Calculated properties

LaBi2O4I [P4/mmm, #123]; DFT-r2SCAN; electrons per atom (filled shells, Bi 6p) 1.5; band centre from the valence band top (filled shells, Bi 6p) -3.52 eV; electrons per atom (filled shells, O 2p) 4.9; band centre from the valence band top (filled shells, O 2p) -2.32 eV; electrons per atom (filled shells, I 5p) 5.5; band centre from the valence band top (filled shells, I 5p) -1.27 eV